compound, symmetry, case, method, calculated band-gap energy [eV]
silver(III) oxide, Fdd2, under biaxial strain of -1% in the (100) plane, GW (G₀W₀@HSE06), 1.87
C3H9ClGe, P2_1/m, at a pressure of 4 GPa, optB88-vdW, 5.41
Cr4Zn2CAs, P-3m1, -, HISS, 0.00
BaAg4Se3, Cmcm, -, HSE06, 0.84
C8H19AlCl2N2, P21, -, mBJ, 6.29
BiCrCl6, C2, -, DD-RSH-CAM, 4.70
Cd2CrAl3O8, R-3m, at the lattice parameters of Zn2CrAl3O8, HSE06, 4.53
MgScIr4, F-43m, +1% axial strain in the [111] direction, r2SCAN+SOC, 0.00
Li4Sc3InTe8, C2/m, -, HSE06, 0.53
Ti2Fe3Al, P4/mmm, at the lattice parameters of V2Fe3Al, PBEsol+DMFT, 0.00
Sn6SSe3Te2, P3m1, at the lattice parameters of Ge6SSe3Te2, HSE06, 0.00
C5FeO5, C2/c, at a pressure of 2 GPa, N12-SX, 4.74